DFT results

r²SCAN on r²SCAN+rVV10 geometries gives the adsorbed product of the step O-Sn(NMe2)3* + H2O → O-Sn(NMe2)2(OH)* + HNMe2 (earlier: Sn(NMe2)4 binds at O-H and loses NMe2 as HNMe2) on hydroxylated (1̄11) face of monoclinic-phase HfO₂ bearing 2.3 terminal and 2.3 bridging OH groups per square nanometer (adsorbate coverage of 0.76 per nm²) (remark: the product may have lower forms) a vacuum level (VL) shift due to the adsorbate, referenced to the adsorbate-free surface of -0.59 eV.